According to HSE06 on r2SCAN geometries, an H atom (of a hydroxyl; nearest O at 0.992 and 1.77 Å; its O has Ga at 1.88 Å (which has 4 O), Zn at 2.06 Å (5 O)) at interstitial H (charge +1; as a hydroxyl; nearest metals Zn at 2.3 Å, Ga at 2.4 Å, Zn at 2.8 Å, In at 3.0 Å and Ga at 3.1 Å) in amorphous-phase InGaZnO4 (remark: such values missed their lab check, which had only other elements; a learned potential made the glass; the structure isn't a minimum in HSE06; includes a lasting rearrangement of the glass) has a ²H QCC (C_Q) of 0.219 MHz and a quadrupolar asymmetry of 0.03.